First-principles data

| formula | space group | system | method | remark | result |
|---|---|---|---|---|---|
| MgY4Ga3 | P4/mmm | neutral point defect Va_{Mg}, 32-atom cell | r2SCAN-L | - | density of states within about 0.4 eV of the Fermi level 0.589 states/eV per atom |
| Ag4Zn3 | I4/mmm | - | r²SCAN | doubtful | density of states within about 0.4 eV of the Fermi level 0.277 states/eV per atom |
| Ni5GaBi | P4/mmm | point defect Sn_{Bi}, 1 in 4 | r²SCAN | - | density of states within about 0.4 eV of the Fermi level 0.708 states/eV per atom |
| La13Zn2 | P-1 | neutral point defect La_{i}, 30-atom cell | r²SCAN | - | density of states within about 0.4 eV of the Fermi level 1.247 states/eV per atom |
| MgLa3Ag4 | P4/mmm | - | r2SCAN+D3(BJ)+SOC | - | density of states within about 0.4 eV of the Fermi level 0.843 states/eV per atom |
| Sr2Pt4NiSi3 | P-4m2 | Ga substituting for Si (5-fold site), 1 in 12 | r²SCAN | - | density of states within about 0.4 eV of the Fermi level 0.640 states/eV per atom |
| TiMo2Ge6 | C222 | neutral Ti-on-Ge antisite (next to 5 Ge, 2 Mo and 3 Ti), 36-atom cell | HSE06 | - | density of states within about 0.4 eV of the Fermi level 0.277 states/eV per atom |
| Y3PtGa3Sn2 | P31m | neutral point defect Va_{Sn}, 27-atom cell | HISS | - | density of states within about 0.4 eV of the Fermi level 0.356 states/eV per atom |
| Co7B3 | P6_3mc | point defect Fe_{Co} (site 1 of 3), 1 in 28 | r2SCAN+rVV10 | - | density of states within about 0.4 eV of the Fermi level 0.631 states/eV per atom; spin polarisation near the Fermi level -53.08 %; net spin moment of the cell 38.92 μB; largest spin moment on one atom 2.453 μB |
| Y3Pd2 | P4/mbm | neutral point defect Pd_{Y} (4-fold site), 30-atom cell | GGA-PBEsol | - | density of states within about 0.4 eV of the Fermi level 0.930 states/eV per atom |
| WV3Se8 | Cm | - | r2SCAN+rVV10 | - | density of states within about 0.4 eV of the Fermi level 0.270 states/eV per atom; spin polarisation near the Fermi level -0.47 %; largest spin moment on one atom 1.121 μB |
| Hf3Ir3Co3Al2In | Imm2 | - | HSE06 | - | density of states within about 0.4 eV of the Fermi level 0.224 states/eV per atom; spin polarisation near the Fermi level 87.84 %; largest spin moment on one atom 1.615 μB; energy of mixing from HfIrCoAl and HfIrCoIn in the F-43m structure 3.675 meV/atom |
| In3Sn | P4/mmm | point defect Ge_{Sn}, 1 in 8 | GGA-PBEsol | - | density of states within about 0.4 eV of the Fermi level 0.477 states/eV per atom |
| BaCo2Si2 | I4/mmm | - | HSE06 | - | density of states within about 0.4 eV of the Fermi level 0.210 states/eV per atom |
| NbNi2 | I4/mmm | neutral Ni-on-Nb antisite, 27-atom cell | mBEEF | - | density of states within about 0.4 eV of the Fermi level 0.686 states/eV per atom |
| B2 PdAl | Pm-3m | point defect Co_{Al}, 1 in 16 | HSE06 | - | density of states within about 0.4 eV of the Fermi level 0.268 states/eV per atom; spin polarisation near the Fermi level -0.59 %; largest spin moment on one atom 2.100 μB |
| ScRh6P4 | P-6 | point defect Pt_{Rh} (11-fold site), 1 in 18 | r²SCAN | - | density of states within about 0.4 eV of the Fermi level 0.420 states/eV per atom |
| V3Cr5 | Im-3m | neutral vanadium antisite on the chromium site (next to 8 Cr), 32-atom cell | GGA-PBEsol | - | density of states within about 0.4 eV of the Fermi level 0.805 states/eV per atom |
| C15 TiCo2 | - | point defect Ca_{Co}, 1 in 16 | r2SCAN+rVV10 | - | density of states within about 0.4 eV of the Fermi level 1.348 states/eV per atom |
| MgRhSi2 | Cmcm | neutral point defect Rh_{Si}, 32-atom cell | HSEsol | - | density of states within about 0.4 eV of the Fermi level 0.257 states/eV per atom |
| Y2RuAgC | P4/mmm | point defect S_{C}, 1 in 6 | r²SCAN | - | density of states within about 0.4 eV of the Fermi level 0.407 states/eV per atom |
| TaMo | I4/mmm | Ti substituting for Ta (8-fold site), 1 in 16 | HSE12s | - | density of states within about 0.4 eV of the Fermi level 0.591 states/eV per atom |
| WRu3Si2 | P4/mmm | - | HSE06 | - | density of states within about 0.4 eV of the Fermi level 0.300 states/eV per atom |
| WMo2Ge3Si3 | Cm | vanadium substitutional on molybdenum (next to 6 Ge and 4 Si), 1 in 6 | HSE06 | - | density of states within about 0.4 eV of the Fermi level 0.171 states/eV per atom |
| Li4AgCu | Amm2 | - | AM05 | - | density of states within about 0.4 eV of the Fermi level 0.346 states/eV per atom |
| Nb4Sn3 | I4/mmm | - | AM05 | - | density of states within about 0.4 eV of the Fermi level 0.583 states/eV per atom |
| Ti3IrRh2 | P4/mmm | - | HISS | - | density of states within about 0.4 eV of the Fermi level 0.656 states/eV per atom |
| MgY2Ag | Fm-3m | point defect Au_{Ag}, 1 in 8 | HSE06 | - | density of states within about 0.4 eV of the Fermi level 0.686 states/eV per atom |
| NbPtS3Te | Pm | - | BEEF-vdW | - | density of states within about 0.4 eV of the Fermi level 0.445 states/eV per atom |
| 4Hc-tantalum diselenide | - | point defect Sn_{Se} (site 1 of 4), 1 in 24 | r2SCAN+SOC | - | density of states within about 0.4 eV of the Fermi level 0.553 states/eV per atom |
| Ti3Nb2CN4 | I4mm | neutral N vacancy (site 2 of 4), 50-atom cell | SOGGA | - | density of states within about 0.4 eV of the Fermi level 0.402 states/eV per atom |
| V2MoSe6 | P-1 | - | r2SCAN+D3(BJ) | - | density of states within about 0.4 eV of the Fermi level 0.409 states/eV per atom |